* Pca2_1 ZrO2(111) ferroelectric capacitor with Al(111) electrodes under short-circuit boundary conditions, 6 cation planes thick, fcc Al strained to fit the film, abrupt single-domain model, polarization counted from cubic fluorite: LDA on r2SCAN+rVV10 geometries (remark: the same calculation in r2SCAN+rVV10 missed its lab check; includes any change in the interface's bonding) Φ_n(P away from electrode) − Φ_n(P toward electrode) -0.12 eV
* P4mm BaTiO3(001) slab between two SrO-terminated SrRuO3(001) electrodes held at the same potential, 17 cation planes thick, ending in TiO2, at -1% biaxial strain, cubic perovskite SrRuO3 strained to fit the film, abrupt single-domain model: PBEsol on r2SCAN+rVV10 geometries (remark: the same calculation in r2SCAN+rVV10 missed its lab check; sensitive to spin; a band edge is near the Fermi level in r2SCAN+rVV10, so carriers may spill into the film; includes any change in the interface's bonding) Φ_n(P away from electrode) − Φ_n(P toward electrode) 0.89 eV